Computed values

Task: estimate the r2SCAN+D3(BJ) result for orthorhombic MgCdZn2Te4 (space group Amm2).
Answer: calculated direct band gap 1.740 eV

Q: What does DFT (LDA) give for Sc2ZnGa (space group Fm-3m)?
A: The lowest zone-center optical phonon frequency (negative if imaginary) is 152.8 1/cm.